DFT results

Task: estimate the r²SCAN result for interstitial B in RhAl (space group Pm-3m) (most stable site, B next to 2 Rh and 4 Al).
Answer: nearest B–Rh separation 1.85 Å, nearest B–Al separation 2.20 Å and distance between the B atom and the closest Rh site of the perfect lattice 1.49 Å

Task: estimate the r²SCAN result for B at the Σ9 symmetric tilt GB in fcc Rh with boundary plane (221) and tilt axis [1$\bar{1}$0] (interstitial, 1.15 solute atoms/nm²).
Answer: shortest B-Rh contact 2.09 Å, Q$_{Bader}$ of solute B 0.17 e and solute-induced expansion normal to the boundary (relative to the clean boundary) 0.05 Å